amorphous SiO2 with 4.1 OH per nm², reaction O-H* + MoO2Cl2 → O-MoO2Cl* + HCl at a full inhibitor layer of butyltrihydroxysilane (bound by Si(nBu)(OH)3 + H* → SiC4H11O2* + H2O; 2.8 per nm²), 1.45 nm² cell | HSE06-D3(BJ)//r2SCAN+rVV10 (remark: not checked against measurements; one patch of a glass that a learned potential made; the slab has a lower form) | reaction energy (from the separated reactants to the adsorbed products) 0.10 eV
beta-Ga2O3 (C2/m), N on O's site next to N on O's site, charge -1, spin 1/2, on the O site with 3 Ga at a mean 1.87 Å and the O site with 3 Ga at a mean 1.87 Å, about C2h symmetry, nucleus: O with 3 Ga at 1.82 to 1.94 Å, 3.07 Å from the atom with the most spin, mean of 4 alike | r2SCAN on HSE06 geometries (remark: this charge is never the stable one; in a test radical the isotropic part was over 25% off the all-electron value) | isotropic ¹⁷O hyperfine coupling a 1.19 MHz | axial ¹⁷O hyperfine coupling b (A∥ = a + 2b) 0.10 MHz
β-Si3N4(0001) with OH and NH coverages of 6.0 and 6.0 nm⁻², etch step (*N)2(*NH)Si(OH) + HF(g) → (*N)(*NH)SiF(OH) + *NH (HF breaking the Si-N back bond (to *N), with a neighbouring group of the surface as the proton's relay), A_cell = 1.50 nm² | HSE06-D3(BJ)//r2SCAN+rVV10 with a ωB97M-V cluster correction (remark: r2SCAN+rVV10 missed its lab check on barriers; the surface is metastable, as it has a lower form) | activation barrier (from the adsorbed state) 1.52 eV | transition-state energy (relative to the separated reactants) 1.02 eV | reverse barrier (from an intermediate) 1.00 eV | overall barrier (largest rise from any state to a later one) 1.57 eV
gas-phase reaction HfI4 + SiH3NHSiH3 → Hf(N(SiH3)2)I3 + HI, second reactant: a molecular model of an imide bridge; surface modeled: silicon nitride | transition-state theory with Eckart tunneling on PBE0-D3(BJ)//ωB97X-D3(BJ) (remark: not checked against measurements; another of the model's groups binds in the highest saddle, which may lie too low) | log10 of the rate constant in cm³ molecule⁻¹ s⁻¹ (100 °C, high-pressure limit) -23.1 | log10 of the rate constant in cm³ molecule⁻¹ s⁻¹ (200 °C, high-pressure limit) -21.4 | log10 of the rate constant in cm³ molecule⁻¹ s⁻¹ (300 °C, high-pressure limit) -20.3 | log10 of the rate constant in cm³ molecule⁻¹ s⁻¹ (400 °C, high-pressure limit) -19.5
Ru(acac)(CO) on Ru(0001), acac: acetylacetonate | RPBE//rev-vdW-DF2 (remark: the same calculation in rev-vdW-DF2 missed its lab check) | formation energy (against Ru(s), CH4(g), H2O(g) and H2(g)) 7.87 eV
amorphous In-Ga-Zn oxide (In:Ga:Zn = 1:1:4), O atom (bonded to 1 In and 3 Zn; 3.92 Å from the defect) at an O vacancy holding two H (charge +2; as one H on metal and a hydroxyl; the missing O was bonded to 4 Zn; nearest metals Zn at 2.0 Å, Zn at 2.3 Å, Zn at 2.3 Å, Zn at 2.3 Å and Zn at 3.5 Å) | LAK on r2SCAN geometries (remark: such values missed their lab check; a learned potential made the glass; the sign means little, as η is near 1) | quadrupole coupling C_Q of ¹⁷O -3.10 MHz
gaseous PtCl, name: platinum monochloride | ωB97M-V//ωB97X-D3(BJ) | Pt 5d share of the orbital emptied by vertical ionization 52 % | Cl 3p share of the orbital emptied by vertical ionization 47 % | root-mean-square radius of the orbital emptied by vertical ionization 1.6 Å
monoclinic HfO2(010) between TiN(001) electrodes, Ti atom (bonded to 5 N at 2.05 to 2.16 Å; 2.1 Å from the defect's centre; in the electrode's outer plane) at an O vacancy (2.0 Å into the monoclinic HfO2(010) from the electrode's outer plane) in a stack | r2SCAN (remark: one small model of the interface; the stack has a lower, rebuilt form) | Bader charge of Ti (ground state) 1.69 e
electron-impact ion-pair formation from gas-phase BrNO giving NBr⁺ and O⁻ | PBE0-D3(BJ)//ωB97X-D3(BJ) (remark: not checked against measurements) | thermochemical threshold energy at 0 K 14.63 eV
the reaction SiI2* → SiI* + I* on Co/Si-terminated CoSi(100) | harmonic transition-state theory on r2SCAN+rVV10//rev-vdW-DF2 (remark: the same calculation in rev-vdW-DF2 missed its lab check on barriers; the slab's lower magnetic state isn't used) | log10 of the forward rate constant in s⁻¹ (200 °C) 9.7 | log10 of the forward rate constant in s⁻¹ (300 °C) 10.2 | log10 of the forward rate constant in s⁻¹ (400 °C) 10.5 | log10 of the backward rate constant in s⁻¹ (300 °C, per site at unit coverages) 10.5 | log10 of the reaction probability per collision from the gas (300 °C) 0.0
anatase-structured TiO2, epitaxial (112) film at +0.5% misfit strain, C2/c symmetry, undistorted anatase axes with a ≤ b, single-domain state at 0 K, strain held fixed | LDA (remark: the same calculation in r2SCAN+rVV10 missed its lab check) | permittivity between fields of ±1 MV/cm (normal to the film) 45.9 | polarization induced by 1 MV/cm (normal to the film) 3.97 μC/cm² | energy density stored at 1 MV/cm (normal to the film) 1.97 J/cm³
H_i in low-density a-InGaZnO4 (ρ = 5.24 g/cm³), charge +1, H bonded to an O whose Zn neighbours lie at 2.03, 2.08, 2.10 Å, next O at 2.88 Å from the H | r2SCAN (remark: a learned potential made the glass; this method's wavenumbers just missed their lab check) | harmonic O-H stretch wavenumber 3746 cm-1 | O-H bond length 0.966 Å | Bader charge of H 0.60 e
TaNiP (Pnma), r2SCAN cell and atomic positions, with c > a > b | r2SCAN | product ρλ of resistivity and mean free path (constant mean free path, along a) 42.1 ×10⁻¹⁶ Ω m² | product ρλ of resistivity and mean free path (constant mean free path, along b) 43.7 ×10⁻¹⁶ Ω m² | product ρλ of resistivity and mean free path (constant mean free path, along c) 41.7 ×10⁻¹⁶ Ω m² | product ρλ of resistivity and mean free path (constant mean free path, from the conductivity's mean over directions) 42.5 ×10⁻¹⁶ Ω m²
B-tantalum pentoxide, Cd_Ta | DD-RSH-CAM | distance from the Cd atom to its nearest neighbour, O (charge -2) 2.14 Å | displacement of the Cd atom from the lattice site (charge -2) 0.13 Å | distance from the Cd atom to its nearest neighbour, O (charge -3) 2.11 Å | displacement of the Cd atom from the lattice site (charge -3) 0.08 Å
m-ZrO2(-111) hydroxylated with 4.5 bridging OH nm⁻², HfCl4 adsorbed on a full inhibitor layer of acetylacetone (enol) (bound by Hacac + OH* → C5H7O2* + H2O; 3.0 per nm²), in-plane cell area 1.33 nm² | transition-state theory on optB88-vdW//r2SCAN+rVV10 (remark: not checked against measurements; the adsorbed precursor has a lower state, perhaps behind a barrier; with estimated vibrations) | log10 of the rate constant of molecular desorption in s⁻¹ (150 °C) 11.9 | log10 of the rate constant of molecular desorption in s⁻¹ (250 °C) 12.8
selenium vacancy in free-standing single-layer 1T-PtSe2 | rev-vdW-DF2 (remark: such values missed their lab check) | transition level above valence band (+1/0) -0.02 eV | transition level below conduction band (+1/0) 1.33 eV | transition level relative to the vacuum level (+1/0) -5.88 eV | transition level above valence band (0/-1) 1.40 eV | transition level below conduction band (0/-1) -0.10 eV | transition level relative to the vacuum level (0/-1) -4.46 eV